Simulation summary

According to PBEsol on rescaled r2SCAN geometries, decohesion at a (100) layer of calcium atoms substituting for molybdenum in Mo (molybdenum) in No. 229 (calcium sheet concentration 2.52/nm², equivalent to 1 in every 4 primitive planar cells, neutral supercell, split at an interlayer distance of 1.58 Å) (remark: the same calculation in r2SCAN missed its lab check; may be of another magnetic state) has a segregation energy per Ca atom from the bulk to the relaxed fracture surface (negative for an embrittler) of -4.52 eV and a relative change in relaxed cleavage energy compared with the pristine crystal of -26.1 %.